Calculated properties

When O-vacancy defect near the interface of an amorphous HfO₂ film on amorphous InGa₃Zn₂O₈ (at a depth of 0.1 Å in amorphous HfO₂ from interface 2, with 2 Hf, 1 In and 1 Zn nearest neighbors) is calculated with DFT-r2SCAN (remark: one site in one model; one charge is only metastable; the defect moves or rebonds away from this site; not converged with the cell's size; a lower structure may be missing; the same calculation in HSE06 missed its lab check), the transition level above valence band of amorphous InGa3Zn2O8 (+2/+1) is 3.52 eV and the transition level above valence band of amorphous InGa3Zn2O8 (+2/0) is 2.63 eV.
When an O vacancy near the interface of amorphous Al2O3 on amorphous InGa3Zn2O8 (2.6 Å into the amorphous InGa3Zn2O8 from interface 1) is calculated with DFT-HSE06 (remark: one site in one model; one charge is only metastable; the glass itself may hold the carrier; includes a wider rearrangement of the stack; a lower structure may be missing; this method missed its lab check), the transition level above valence band of amorphous InGa3Zn2O8 (+2/+1) is 3.22 eV.